Calculated properties

ωB97M-V//ωB97X-D3(BJ) gives the gas-phase dissociative ionization e⁻ + CrOBr2 → CrBr2⁺ + O + 2 e⁻ (remark: not checked against measurements; unsure, as CCSD(T) disagrees) a thermochemical threshold energy at 0 K of 13.90 eV.

PBE0-D3(BJ)//ωB97X-D3(BJ) gives the gas-phase dissociative ionization e⁻ + i-C3F7OCH3 → i-C3F7 + OCH3⁺ (rearranged) + 2 e⁻ (parent molecule: heptafluoroisopropyl methyl ether) a thermochemical threshold energy at 0 K of 10.99 eV.

ωB97M-V//ωB97X-D3(BJ) gives the gas-phase dissociative electron attachment e⁻ + 1-C4H8 → CH3CH2CHCH + H⁻ (parent molecule: 1-butene) (remark: not checked against measurements) a thermochemical threshold energy at 0 K of 3.96 eV.

ωB97M-V//ωB97X-D3(BJ) predicts that the formation of the PF2⁺/H⁻ ion pair in electron collisions with free PHF2 molecules (remark: not checked against measurements) has a thermochemical threshold energy at 0 K of 11.12 eV.

CCSD(T)//ωB97X-D3(BJ) gives the gas-phase DEA pathway from NbO(OH)3 to the fragment anion OH⁻ and its neutral counterpart NbO(OH)2 (remark: not checked against measurements) a thermochemical threshold energy at 0 K of 3.34 eV.

PBE0-D3(BJ)//ωB97X-D3(BJ) predicts that the gas-phase dissociative ionization e⁻ + GaMe(iBu) → GaMe⁺ + iBu + 2 e⁻ (remark: not checked against measurements) has a thermochemical threshold energy at 0 K of 9.04 eV.

r²SCAN-D4//ωB97X-D3(BJ) predicts that the gas-phase dissociative ionization e⁻ + HfCl3(NCO) → HfCl3 + NCO⁺ + 2 e⁻ (remark: not checked against measurements) has a thermochemical threshold energy at 0 K of 17.10 eV.

PBE0-D3(BJ)//ωB97X-D3(BJ) predicts that the reaction AlCl3(AsH3)(g) + e⁻ → AlCl3(g) + AsH3⁺(g) + 2e⁻ (remark: not checked against measurements) has a thermochemical threshold energy at 0 K of 10.41 eV.

B2GP-PLYP-D3(BJ)//ωB97X-D3(BJ) predicts that the gas-phase DEA reaction SiFCl2Br + e⁻ → SiFClBr⁻ + Cl (remark: not checked against measurements) has a thermochemical threshold energy at 0 K of 1.85 eV.

r²SCAN-D4//ωB97X-D3(BJ) predicts that dissociative ionization of gas-phase AlCl2(AsH3) by electron impact to give AlCl(AsH3)⁺ + Cl + 2e⁻ (remark: not checked against measurements) has a thermochemical threshold energy at 0 K of 11.09 eV.

B2GP-PLYP-D3(BJ)//ωB97X-D3(BJ) predicts that the gas-phase dissociative electron attachment e⁻ + Hthd → (CH3)3CC(O)CHC(OH)C(CH2)(CH3)2⁻ (rearranged) + H (parent molecule: 2,2,6,6-tetramethyl-3,5-heptanedione (enol)) (remark: not checked against measurements) has a thermochemical threshold energy at 0 K of 1.47 eV.

ωB97M-V//ωB97X-D3(BJ) predicts that dissociative ionization of gas-phase AsFCl by electron impact to give AsF⁺ + Cl + 2e⁻ (remark: not checked against measurements) has a thermochemical threshold energy at 0 K of 12.56 eV.

ωB97M-V//ωB97X-D3(BJ) predicts that the gas-phase dissociative electron attachment e⁻ + SnH2(vinyl) → SnH(vinyl)⁻ + H (remark: not checked against measurements) has a thermochemical threshold energy at 0 K of 0.87 eV.

r²SCAN-D4//ωB97X-D3(BJ) gives the formation of the WHCl⁺/H⁻ ion pair in electron collisions with free WH2Cl molecules (remark: not checked against measurements) a thermochemical threshold energy at 0 K of 10.46 eV.

PBE0-D3(BJ)//ωB97X-D3(BJ) predicts that the gas-phase DEA reaction PH2(CF3) + e⁻ → PH(CF3)⁻ + H (remark: not checked against measurements) has a thermochemical threshold energy at 0 K of 1.42 eV.

B2GP-PLYP-D3(BJ)//ωB97X-D3(BJ) predicts that the gas-phase dissociative electron attachment e⁻ + PMe2 → PMe⁻ + CH3 (remark: not checked against measurements) has a thermochemical threshold energy at 0 K of 2.29 eV.

PBE0-D3(BJ)//ωB97X-D3(BJ) predicts that the gas-phase dissociative electron attachment e⁻ + 1,3,5-C6H3F3 → C6H3F2⁻ (SMILES Fc1c[c]cc(F)c1) + F (parent molecule: 1,3,5-trifluorobenzene) (remark: not checked against measurements) has a thermochemical threshold energy at 0 K of 3.88 eV.

r²SCAN-D4//ωB97X-D3(BJ) predicts that the gas-phase dissociative ionization e⁻ + C5F12 → CF3CF2CFCF2CF3 + F⁺ + 2 e⁻ (parent molecule: perfluoropentane) has a thermochemical threshold energy at 0 K of 22.19 eV.

PBE0-D3(BJ)//ωB97X-D3(BJ) predicts that dissociative electron ionisation of isolated B(AsH3) (products: B⁺, AsH3, 2 e⁻) (remark: not checked against measurements) has a thermochemical threshold energy at 0 K of 9.11 eV.

r²SCAN-D4//ωB97X-D3(BJ) gives gas-phase dissociative attachment (e + MoO(NH2)2 → NH2 + MoO(NH2)⁻) (remark: not checked against measurements; a ground state's spin is unsure) a thermochemical threshold energy at 0 K of 2.76 eV.

PBE0-D3(BJ)//ωB97X-D3(BJ) gives the gas-phase DEA reaction WH2Cl + e⁻ → WH2⁻ + Cl (remark: not checked against measurements) a thermochemical threshold energy at 0 K of 3.67 eV.

PBE0-D3(BJ)//ωB97X-D3(BJ) gives dissociative electron attachment to gas-phase BH(PH3) yielding H⁻ and B(PH3) (remark: not checked against measurements; a ground state's spin is unsure) a thermochemical threshold energy at 0 K of 3.45 eV.

CCSD(T)//ωB97X-D3(BJ) gives the gas-phase dissociative ionization e⁻ + SnMe(NH2)3 → Sn(NH2)3⁺ + CH3 + 2 e⁻ (remark: not checked against measurements; a structure keeps a stray imaginary mode) a thermochemical threshold energy at 0 K of 9.44 eV.

B2GP-PLYP-D3(BJ)//ωB97X-D3(BJ) predicts that the reaction MnCl(CO)2(g) + e⁻ → MnCl(CO)(g) + CO⁺(g) + 2e⁻ (remark: not checked against measurements; spin-contaminated) has a thermochemical threshold energy at 0 K of 14.71 eV.

CCSD(T)//ωB97X-D3(BJ) gives dissociative electron ionisation of isolated CHF2CF2CH2F to CHF2CF2CH2⁺ + F + 2e⁻ (cation rearranged) (parent molecule: 1,1,2,2,3-pentafluoropropane) a thermochemical threshold energy at 0 K of 12.66 eV.

CCSD(T)//ωB97X-D3(BJ) gives dissociative ionization of gas-phase BiH2 by electron impact to give BiH⁺ + H + 2e⁻ (remark: not checked against measurements) a thermochemical threshold energy at 0 K of 10.12 eV.

ωB97M-V//ωB97X-D3(BJ) predicts that dissociative electron attachment to gas-phase OsF5 yielding F⁻ and OsF4 (remark: not checked against measurements; a ground state's spin is unsure) has a thermochemical threshold energy at 0 K of -0.23 eV.

B2GP-PLYP-D3(BJ)//ωB97X-D3(BJ) gives the gas-phase dissociative ionization e⁻ + SH(NEt2) → SH + NEt2⁺ (rearranged) + 2 e⁻ (remark: not checked against measurements) a thermochemical threshold energy at 0 K of 7.50 eV.

r²SCAN-D4//ωB97X-D3(BJ) predicts that the gas-phase dissociative electron attachment e⁻ + TeMeBr → TeMe⁻ + Br (remark: not checked against measurements) has a thermochemical threshold energy at 0 K of 0.59 eV.

ωB97M-V//ωB97X-D3(BJ) gives gas-phase dissociative attachment (e + SiF(OH)3 → OH + SiF(OH)2⁻) (remark: not checked against measurements) a thermochemical threshold energy at 0 K of 4.14 eV.

PBE0-D3(BJ)//ωB97X-D3(BJ) gives the gas-phase dissociative ionization e⁻ + MoCl(NCMe) → MoCl⁺ + MeCN + 2 e⁻ (NCMe: acetonitrile) (remark: not checked against measurements; a ground state's spin is unsure) a thermochemical threshold energy at 0 K of 9.62 eV.

ωB97M-V//ωB97X-D3(BJ) predicts that the gas-phase dissociative electron attachment e⁻ + MoCl2(OEt) → MoCl(OEt) + Cl⁻ (remark: not checked against measurements) has a thermochemical threshold energy at 0 K of 0.66 eV.